First-principles data

When Mg4SnSb (P4/mmm) is calculated with revTPSS (remark: doubtful), the near-Fermi-level density of states (DOS, window half-width ≈ 0.2 eV) is 0.369 states/eV per atom. We ran PBEsol on ordered Hf0.5Ti0.5NiW (Imm2) and found that its near-Fermi-level density of states (DOS, window half-width ≈ 0.2 eV) is 1.247 states/eV per atom. When AgSn2 (R-3m) is calculated with HSE06, the near-Fermi-level density of states (DOS, window half-width ≈ 0.2 eV) is 0.372 states/eV per atom and the Fermi velocity averaged over the Fermi surface is 10.62 10⁵ m/s. We ran r2SCAN on TiNb2RuN2 (Imm2) and found that its near-Fermi-level density of states (DOS, window half-width ≈ 0.2 eV) is 0.460 states/eV per atom, its direction-averaged Drude plasma frequency is 2.778 eV and its direction-averaged ρλ is 19.07 10⁻¹⁶ Ω m².